First-principles data

crystal; symmetry; functional; result
alpha-BeCl₂; Ibam, no. 72; PBE+D3(BJ); "lowest optical phonon at the zone centre (negative if imaginary) 70.96 cm⁻¹; mean electronic relative permittivity 2.658"
Pb₃Se₇Zr₂; I4/mmm, no. 139; PET-OMat-S (machine-learned potential); lowest optical phonon at the zone centre (negative if imaginary) -88.20 cm⁻¹